Simulation summary

| crystal | functional | r_W–Si (new bond in product 1) [Å] | Mayer's bond order for the new tungsten-silicon bond in the first-listed product | Hirshfeld atomic charge of tungsten in product 1 [e] | Si-Cl distance (new bond, second product) [Å] | MBO of the newly formed Si–Cl bond in product 2 | Hirshfeld (stockholder) charge on the second product's Si atom [e] |
|---|---|---|---|---|---|---|---|
| gas-phase silyl group transfer between WOCl$_{4}$ and Si$_{2}$Cl$_{6}$ producing WO(SiCl$_{3}$)Cl$_{3}$ and SiCl$_{4}$ | ωB97X-D3(BJ) | 2.57 | 0.83 | 0.58 | 2.02 | 1.25 | 0.34 |